DFT results

* Mg₅Pd₂Pt₄Tl (space group #123), (001) surface plane: r2SCAN (remark: on (001), S nearest to Tl, H to Pd) r2SCAN activation energy for H₂S dissociation from the gas phase 0.55 eV, ΔE‡_diss(H₂S*, r²SCAN) 0.69 eV, transition-state energy E_TS for dissociative adsorption of H₂S (r²SCAN) 0.55 eV
* NiPb (space group #129), (001) surface plane: r2SCAN (remark: on (001), next to Pb) r2SCAN activation energy for H₂S dissociation from the gas phase 1.25 eV, ΔE‡_diss(H₂S*, r²SCAN) 1.37 eV, transition-state energy E_TS for dissociative adsorption of H₂S (r²SCAN) 1.25 eV, H₂S dissociated-state energy with the fragments next to each other (r2SCAN meta-GGA) 1.12 eV